Task: estimate the r2SCAN+rVV10 result for InAlTe2 in I4/mcm.
Answer: cell volume per atom 30.3 Å^3/atom

Q: What does ensemble Monte Carlo (on r2SCAN's valleys corrected by HSE06, with an input set by hand) give for InGaSe3 in Cc (bands: hse06, direction: fastest, kelvin: 300, field: 100, length: 50, height: 1.2) (remark: with an input chosen by hand)?
A: The transient electron drift velocity averaged over the initial 50 nm at 100 kV/cm is 3.06 10⁷ cm/s and the Monte Carlo electron mobility along the field is 610 cm2/V·s.

Q: What does PBE0 give for anatase HfO2 in I41/amd?
A: The E_form is -3.64 eV per atom.
When HfO2 (monoclinic, P21/c) is measured, the formation enthalpy is -1113 kJ/mol (298 K).

Q: What does hybrid DFT (HSE06) give for ThSnNSeI in #59?
A: The theoretical energy gap is 1.32 eV.

Q: What does DFT (r2SCAN) give for YMo2SbO9 in #15?
A: The modulus of rigidity (G) is 29 GPa and the tensile modulus is 74 GPa.

Task: estimate the r2SCAN+rVV10 result for Ba3Ag2Si2Te8 in I-42d.
Answer: net spin moment 0.00 Bohr magnetons per atom

Task: estimate the hybrid DFT (HSE06) result for GaN5 in #8.
Answer: net spin moment 0.00 Bohr magnetons per atom

Task: estimate the hybrid DFT (HSE06) result for Rh3IrP4Te4 in #146.
Answer: theoretical minimum direct band gap 1.72 eV

Q: What does DFT (r2SCAN) give for YThB5 in #15?
A: The cell volume per atom is 13.1 Å^3/atom.

Task: estimate the DFT (r2SCAN) result for CrTiO3 in #148.
Answer: cell volume per atom 10.1 Å^3/atom

Q: What does r2SCAN+rVV10 give for CuSbTe2 in #62 (temperature: 300)?
A: The fractional four-phonon contribution to the inverse lifetime of heat-carrying phonons at 300 K from Boltzmann transport theory at the r2SCAN level is 14.6 % and the phonon mean free path at which the normalized cumulative κL reaches 0.5 (BTE with r2SCAN, T = 300 K) is 31.2 nm.

Q: What does r2SCAN+rVV10 give for Tl2HgSiSe4 in #121?
A: The theoretical energy gap is 1.11 eV.

Q: What does DFT (r2SCAN) give for the Ru5Si3 (041) surface in #55?
A: The work function φ is 4.83 eV.

Task: estimate the hybrid DFT (HSE06) result for CaTa2O4 in #60.
Answer: theoretical energy gap 2.23 eV

Q: What does hybrid DFT (HSE06) give for MgSi2C2 in #166?
A: The E_form is -0.11 eV per atom.

Task: estimate the DFT (r2SCAN) result for Hf2ReCu in #225.
Answer: E_form -0.30 eV per atom

Q: What does r2SCAN+U give for GaV2O4F in #12?
A: The ρ is 4.24 g/cm³ and the decomposition energy (negative if stable) is 23 meV atom⁻¹.

Q: What does r2SCAN+U give for Cs5NiO4 in #61 (remark: the magnetic order is undecided)?
A: The net spin moment is 0.30 Bohr magnetons per atom.

Q: What does r2SCAN+U with independent particles and r2SCAN+U's gap give for TiVO3 in #148?
A: The polarization-dependent absorption edge shift is 0.00 eV, the ion-clamped dielectric constant within the independent-particle approximation (IPA) is 9.43, the absorption coefficient at 589 nm is 33.02 per μm and the photovoltaic efficiency limit for an absorber thickness of 50 nm is 20.3 %.

Task: estimate the r2SCAN+rVV10 result for the LiAlP2Se6 (0001) surface in #163.
Answer: E_surf 0.13 J/m²

Q: What does DFT (r2SCAN) give for the (110) surface of Pt2TiO6 in Pnn2?
A: The E_surf is 1.69 J/m².

Task: estimate the DFT (r2SCAN) result for Sr3CaO4 in #221.
Answer: E_form -3.00 eV per atom

Task: estimate the G0W0 with spin-orbit coupling result for CsKI2 in #123.
Answer: theoretical energy gap 5.97 eV

Task: estimate the r2SCAN, for the best-conducting or the mean polarisation result for Y3Ge7 in #65.
Answer: first plasmon energy Ep (best-conducting or mean polarisation) 16.00 eV

Q: What does anisotropic Eliashberg theory in r2SCAN give for Ti7N8 in #225 (spin-orbit: if heavy)?
A: The anisotropic Migdal–Eliashberg critical temperature Tc (r²SCAN, SOC-corrected where applicable) is 5.0 K.

Task: estimate the DFT (r2SCAN) result for ScO2 in C2/m.
Answer: cell volume per atom 10.5 Å^3/atom

Task: estimate the DFT (r2SCAN) result for TiRhBi in F-43m.
Answer: bulk elastic modulus 138 GPa

Task: estimate the TASK result for Mg3P2 in #206.
Answer: theoretical energy gap 2.69 eV
When it is measured, the band gap is 1.6 eV (approximate value).

Task: estimate the DFT (PBEsol) result for WMn2B4 in #71.
Answer: electrical resistivity due to phonon scattering at 300 K along the least resistive direction 10.15 micro-ohm cm, average phonon-limited current spin polarization 38 %, magnitude of the mean spin polarization P of the phonon-limited conductivity 38 % and max. current spin polarization P_max over all directions (e–ph scattering only) 54 %

Task: estimate the r2SCAN+U result for Cs3Cu5O4 in #12.
Answer: theoretical minimum direct band gap 1.50 eV

Q: What does hybrid DFT (HSE06) give for GeSi15C16 in #217?
A: The theoretical energy gap is 2.25 eV.

Q: What does DFT (PBEsol) give for Fe2Co3Al in Cmmm?
A: The electrical resistivity due to phonon scattering at 300 K along the least resistive direction is 4.54 micro-ohm cm, the average phonon-limited current spin polarization is 88 %, the magnitude of the mean spin polarization P of the phonon-limited conductivity is 88 % and the max. current spin polarization P_max over all directions (e–ph scattering only) is 95 %.